| formula | space group | theory | result |
|---|---|---|---|
| calcium magnesium fluoride (CaMgF4) | Cmc21 | r²SCAN shifted to the HSE06 gap | lowest photon energy with direct absorption coefficient α_dir ≥ 1 μm⁻¹ 9.15 eV; calculated onset–gap separation (E_onset − E_gap) 0.08 eV; lowest photon energy with direct absorption coefficient α_dir ≥ 10 μm⁻¹ 9.75 eV; optical absorption coefficient for vertical transitions at a wavelength of 589 nm 0.00 per μm; ideal solar cell efficiency for a 0.5 μm thick absorber with direct absorption only 0.0 % |
| GaOF | Fddd | r2SCAN meta-GGA | F 2p electron count per atom (filled states) 5.5; fluorine 2p band centre (filled states only, valence band top at zero) -3.54 eV |
| strontium rhodium copper germanide (Sr2RhCu3Ge4) | P-4m2 | r2SCAN meta-GGA | unscreened free-carrier plasma energy ħω_p 5.01 eV; smallest principal value of unscreened ħω_p 2.14 eV; lowest plasmon energy ħω_pl 13.86 eV; localized surface plasmon resonance quality factor −ε_1/ε_2 at 633 nm 0.83; solar absorptance α_s (opaque) 35 %; T_vis of a 10 nm film 42 % |
| Cs2LiYAt6 | Fm-3m | HSE06 hybrid DFT | calculated band gap E_g 3.50 eV |